With GGA-PBEsol, we obtain for Ni4GeSi3 (Pm) a density of 6.671 g/cm³, a mean distance to the nearest neighbour of 2.282 Å, a lattice constant a of 5.204 Å, a lattice constant b of 3.345 Å, a lattice constant c of 5.600 Å and a β of the conventional cell of 90.10 °.